First-principles data

[hybrid DFT (HSE06)] ordered In₀.₅Al₀.₂₅Ga₀.₂₅P₀.₂₅As₀.₇₅ (Pmm2, orthorhombic) (remark: doubtful: it includes the strain energy of another functional's geometry): energy of mixing from In2Ga2PAs3 and In2Al2PAs3 in the Pmm2 structure = 3.754 meV/atom